Simulation summary

compound	system	functional	remark	IR band intensity per simulation cell (electric field along the surface normal) [km/mol]
amorphous Al2O3 with 7.2 OH per nm²	band of the Al-O stretch of OH bonded to Al (mixed with the motion of the slab's own bonds; bend of OH bonded to Al; the lower in wavenumber of 2 such; one mode per cell) at the reacting site before the step O-H* + HfCl4 → O-HfCl3* + HCl, 1.1 nm² cell	r2SCAN+rVV10	not checked against measurements; one small patch, and a learned potential made the glass; other bonds also changed, which the equation doesn't show; less sure, as it couples to atoms that were held	6.9